Simulation summary

At the DFT-r2SCAN level, a Ga atom (bonded to 4 O; 2.61 Å from the defect) at interstitial H (charge -1; as a hydroxyl; nearest metals Ga at 2.5 Å, Ga at 2.6 Å, Ga at 2.6 Å, In at 2.7 Å and Ga at 3.4 Å) in non-crystalline In–Ga–Zn oxide with [In]:[Ga]:[Zn] = 1:2:1 (remark: not checked against measurements; a learned potential made the glass; metals trap two of the electrons, and in HSE06 such forms are almost never as stable as charge +1; includes a lasting rearrangement of the glass; without the cell's charged background, about 0.2 eV higher per unit of positive charge; with the core hole its sign may differ) shows an initial-state Ga 1s core-level binding energy shift relative to the Ga average in the defect-free film of 0.09 eV and a Ga 1s binding energy shift without final-state effects, relative to the same atom in the absence of the defect of 0.01 eV.

According to DFT-r2SCAN, a Ga atom (bonded to 5 O; 2.67 Å from the defect) at interstitial H (charge -1; as a hydroxyl; nearest metals Ga at 2.5 Å, Ga at 2.7 Å, In at 2.7 Å, Zn at 2.7 Å and Ga at 2.8 Å) in amorphous InGaZnO4 (remark: not checked against measurements; a learned potential made the glass; it may ionize in a larger cell; metals trap two of the electrons, and in HSE06 such forms are almost never as stable as charge +1; includes a lasting rearrangement of the glass; without the cell's charged background, about 0.2 eV higher per unit of positive charge; with the core hole its sign may differ) has an initial-state Ga 1s core-level binding energy shift relative to the Ga average in the defect-free film of 0.30 eV and a Ga 1s binding energy shift without final-state effects, relative to the same atom in the absence of the defect of -0.13 eV.

According to DFT-r2SCAN, a Ga atom (neighbours O at 1.91, 1.92, 2.11 and 2.17 Å; H at 1.54 Å; nearest metal Ga at 2.83 Å; 1.54 Å from the defect) at an O vacancy holding one H (charge -1; as H on metal; the missing O was bonded to 3 Ga; nearest metals Ga at 1.4 Å, Ga at 1.6 Å, Ga at 2.2 Å, Ga at 3.4 Å and Zn at 3.4 Å) in non-crystalline Ga-Zn oxide of metal composition Ga:Zn = 2:1 (remark: not checked against measurements; a learned potential made the glass; metals trap two of the electrons, and in HSE06 such forms are almost never as stable as charge +1; without the cell's charged background, about 0.2 eV higher per unit of positive charge; with the core hole its sign may differ) has an initial-state Ga 1s core-level binding energy shift relative to the Ga average in the defect-free film of 0.20 eV and a Ga 1s binding energy shift without final-state effects, relative to the same atom in the absence of the defect of -0.55 eV.

According to DFT-r2SCAN, a Ga atom (bonded to 4 O; 3.00 Å from the defect) at an O vacancy holding two H (charge +2; as one H on metal and a hydroxyl; the missing O was bonded to 2 Ga and 2 Zn; nearest metals Ga at 1.8 Å, Zn at 2.6 Å, Zn at 2.9 Å, Ga at 3.0 Å and Zn at 3.1 Å) in non-crystalline Ga-Zn oxide of metal composition Ga:Zn = 1:1 (remark: not checked against measurements; a learned potential made the glass; without the cell's charged background, about 0.2 eV higher per unit of positive charge; with the core hole its sign may differ) has an initial-state Ga 1s core-level binding energy shift relative to the Ga average in the defect-free film of 0.24 eV and a Ga 1s binding energy shift without final-state effects, relative to the same atom in the absence of the defect of 0.22 eV.

According to DFT-r2SCAN, a Ga atom (bonded to 4 O; 3.40 Å from the defect) at an O vacancy (charge +2; the missing O was bonded to 1 In and 2 Ga; nearest metals Ga at 2.0 Å, In at 2.4 Å, Ga at 2.5 Å, Ga at 3.4 Å and Ga at 3.7 Å) in non-crystalline In-Ga oxide of metal composition In:Ga = 1:5 (remark: not checked against measurements; a learned potential made the glass; the structure isn't a minimum in HSE06; includes a lasting rearrangement of the glass; without the cell's charged background, about 0.2 eV higher per unit of positive charge; with the core hole its sign may differ) has an initial-state Ga 1s core-level binding energy shift relative to the Ga average in the defect-free film of 0.23 eV and a Ga 1s binding energy shift without final-state effects, relative to the same atom in the absence of the defect of 0.15 eV.

At the DFT-r2SCAN level, a Ga atom (bonded to 5 O; 3.23 Å from the defect) at interstitial H (charge -1; as H on metal; nearest metals Ga at 1.5 Å, Ga at 2.9 Å, Ga at 2.9 Å, Ga at 3.0 Å and Ga at 3.0 Å) in amorphous Ga2O3 (remark: not checked against measurements; a learned potential made the glass; usually not the lowest form at this charge; includes a lasting rearrangement of the glass; without the cell's charged background, about 0.2 eV higher per unit of positive charge; with the core hole its sign may differ) shows an initial-state Ga 1s core-level binding energy shift relative to the Ga average in the defect-free film of -0.07 eV and a Ga 1s binding energy shift without final-state effects, relative to the same atom in the absence of the defect of 0.15 eV.

According to DFT-r2SCAN, a Ga atom (bonded to 4 O; 2.45 Å from the defect) at interstitial H (charge -1; as a hydroxyl; nearest metals Zn at 2.3 Å, Zn at 2.4 Å, Ga at 2.4 Å, Zn at 2.7 Å and Zn at 2.9 Å) in non-crystalline In–Ga–Zn oxide with [In]:[Ga]:[Zn] = 1:3:6 (remark: not checked against measurements; a learned potential made the glass; metals trap two of the electrons, and in HSE06 such forms are almost never as stable as charge +1; without the cell's charged background, about 0.2 eV higher per unit of positive charge; with the core hole its sign may differ) has an initial-state Ga 1s core-level binding energy shift relative to the Ga average in the defect-free film of 0.24 eV and a Ga 1s binding energy shift without final-state effects, relative to the same atom in the absence of the defect of -0.02 eV.

According to DFT-r2SCAN, a Ga atom (bonded to 4 O; 3.90 Å from the defect) at interstitial H (charge +1; as a hydroxyl; nearest metals Zn at 2.5 Å, Zn at 2.6 Å, In at 2.7 Å, In at 3.0 Å and Zn at 3.3 Å) in amorphous In-Ga-Zn oxide (In:Ga:Zn = 5:1:6) (remark: not checked against measurements; a learned potential made the glass; without the cell's charged background, about 0.2 eV higher per unit of positive charge; with the core hole its sign may differ) has an initial-state Ga 1s core-level binding energy shift relative to the Ga average in the defect-free film of -0.24 eV and a Ga 1s binding energy shift without final-state effects, relative to the same atom in the absence of the defect of -0.07 eV.

At the DFT-r2SCAN level, a Ga atom (bonded to 4 O; 2.50 Å from the defect) at interstitial H (charge -1; as a hydroxyl; nearest metals Ga at 2.5 Å, In at 2.5 Å, Ga at 2.6 Å, Ga at 3.0 Å and Ga at 3.0 Å) in non-crystalline In–Ga–Zn oxide with [In]:[Ga]:[Zn] = 2:3:1 (remark: not checked against measurements; a learned potential made the glass; it may ionize in a larger cell; metals trap two of the electrons, and in HSE06 such forms are almost never as stable as charge +1; without the cell's charged background, about 0.2 eV higher per unit of positive charge; with the core hole its sign may differ) shows an initial-state Ga 1s core-level binding energy shift relative to the Ga average in the defect-free film of 0.03 eV and a Ga 1s binding energy shift without final-state effects, relative to the same atom in the absence of the defect of 0.15 eV.

According to DFT-r2SCAN, a Ga atom (bonded to 4 O; 2.78 Å from the defect) at an O vacancy holding two H (charge 0; as two H on metals; the missing O was bonded to 1 In, 1 Ga and 2 Zn; nearest metals Zn at 1.9 Å, Ga at 1.9 Å, Zn at 2.2 Å, In at 2.8 Å and Ga at 3.4 Å) in non-crystalline In–Ga–Zn oxide with [In]:[Ga]:[Zn] = 3:1:2 (remark: not checked against measurements; a learned potential made the glass; with the core hole its sign may differ) has an initial-state Ga 1s core-level binding energy shift relative to the Ga average in the defect-free film of 0.04 eV and a Ga 1s binding energy shift without final-state effects, relative to the same atom in the absence of the defect of 0.01 eV.

According to DFT-r2SCAN, a Ga atom (bonded to 5 O; 3.52 Å from the defect) at an O vacancy holding one H (charge +1; as H on metal; the missing O was bonded to 3 In and 1 Ga; nearest metals In at 2.0 Å, In at 2.2 Å, In at 2.3 Å, Ga at 2.9 Å and In at 3.7 Å) in amorphous In-Ga oxide (In:Ga = 3:1) (remark: not checked against measurements; a learned potential made the glass; without the cell's charged background, about 0.2 eV higher per unit of positive charge; with the core hole its sign may differ) has an initial-state Ga 1s core-level binding energy shift relative to the Ga average in the defect-free film of 0.07 eV and a Ga 1s binding energy shift without final-state effects, relative to the same atom in the absence of the defect of 0.07 eV.

According to DFT-r2SCAN, a Ga atom (bonded to 5 O; 2.72 Å from the defect) at an O vacancy holding two H (charge +2; as one H on metal and a hydroxyl; the missing O was bonded to 1 In and 2 Ga; nearest metals Ga at 1.6 Å, In at 2.1 Å, Ga at 2.7 Å, Ga at 3.0 Å and In at 3.2 Å) in amorphous In-Ga oxide (In:Ga = 1:1) (remark: not checked against measurements; a learned potential made the glass; without the cell's charged background, about 0.2 eV higher per unit of positive charge; with the core hole its sign may differ) has an initial-state Ga 1s core-level binding energy shift relative to the Ga average in the defect-free film of 0.25 eV and a Ga 1s binding energy shift without final-state effects, relative to the same atom in the absence of the defect of 0.20 eV.